Calculated properties

Calculations on the band of the antisymmetric C-H stretch of CH3 bonded to C (4 modes per cell) at the reacting site after the step O-H* + Ru(EtCp)(dmpd) → O-Ru(dmpd)* + EtCpH (dmpd = 2,4-dimethylpentadienyl) on low-cristobalite SiO2(101) (single-silanol coverage: 4.9 nm⁻²) (slab model with a cell area of 1.6 nm²) with DFT-PBEsol (remark: not checked against measurements; the product may have lower forms; rough, from few k-points) yield an integrated IR absorption intensity per cell, summed over both in-plane polarisations of 22 km/mol.